| Crystal | Symmetry | Method | σ/τ (no doping, third principal direction, T = 300 K) [×10¹⁸ per Ω m s] | σ/τ (no doping, third principal direction, T = 600 K) [×10¹⁸ per Ω m s] | σ/τ (no doping, third principal direction, T = 900 K) [×10¹⁸ per Ω m s] |
|---|---|---|---|---|---|
| monoclinic SbAsTe$_{3}$ | C2/m | HSE06+SOC | 0.0021 | 0.17 | 0.97 |